First-principles data

fluorinated TiO$_2$(anatase)(001), 4.7 nm⁻² terminal F, etch step *TiF + *O + HF(g) + HF(g) → *TiF-F + *O-H + HF(g) (HF splitting its H-F bond over TiF and O, with a second HF as the proton's relay), surface area of 1.28 nm² per cell | ωB97M-V//r²SCAN+rVV10 (remark: not checked against measurements) | initial-state coadsorption energy E$_{coads}$ for both molecules (negative values indicate binding) -1.20 eV | reaction energy from the separated reactants to the separated products -1.00 eV | energy of reaction from the isolated reactants to the adsorbed products, without desorption -1.34 eV | product desorption energy 0.34 eV